Computed values

magnesium oxide (space group Fm-3m), mode I cleavage on (111), fracture surfaces ending in O and Mg layers respectively, originally 1.21 Å apart by r2SCAN+rVV10 on r2SCAN geometries (remark: not checked against measurements) → maximum traction under rigid separation (estimated at the r2SCAN peak-traction opening) 87.8 GPa